DFT results

r2SCAN predicts that Sc₆Si₂BC (C2/m, no. 12) has a density of states within about 0.2 eV of the Fermi level of 0.707 states/eV per atom.
LAK predicts that Fe₄Ir₂GaSn (P4̄m2, no. 115) has a computed band gap of 0.0 eV.
SevenNet-0 (machine-learned potential) gives Ir₂Bi₅O₁₂ (C2/m, no. 12) a formation energy of -1.1 eV/atom.
PBEsol gives TaNb2VO10 (Cm) (at 4 GPa) a computed smallest direct gap of 1.205 eV.
MACE-MPA-0 (machine-learned potential) gives RhCo₆Pt (P6̄m2, no. 187) a volume of 12 Å³/atom.
r2SCAN+rVV10 predicts that Cr₃RuAl₄ (P4/mmm, no. 123) has a formation energy of -0.3 eV/atom.
EAM (force field) gives PtNi₂CuCo₄ (P4mm, no. 99) a bulk modulus of 172 GPa.
SevenNet-0 (machine-learned potential) predicts that sodium dimolybdate (P1̄, no. 2) has a shear modulus (Hill average) of 11.73 GPa, a Young's modulus (Hill average) of 32.11 GPa, a Poisson's ratio (Hill average) of 0.369, a longitudinal speed of sound in a polycrystal of 4.014 km/s, a transverse speed of sound in a polycrystal of 1.831 km/s and an elastic Debye temperature of 248.6 K.
PET-OMat-S (machine-learned potential) predicts that Ti₂NbCo₆Ni₃ (R3m, no. 160) (biaxially strained by -0.5% in the (112̄0) plane) has a volume of 12 Å³/atom.
LDA predicts that Hg₃Sn₃S₂Te₄ (P4mm, no. 99) has a density of states within about 0.4 eV of the Fermi level of 0.341 states/eV per atom.
r2SCAN predicts that Ge₃Sn₂SeTe₄ (Imm2, no. 44) has a density of 5.971 g/cm³, a mean distance to the nearest neighbour of 2.832 Å, a lattice constant a of 4.215 Å, a lattice constant b of 6.124 Å, a lattice constant c of 22.51 Å and a mean distance from the Ge site to its 6 nearest neighbours of 3.070 Å.
PET-OMAD-S (machine-learned potential) gives K2N2Cl (C2/m) (+0.75% uniaxial strain along [100]) a volume of 23 Å³/atom.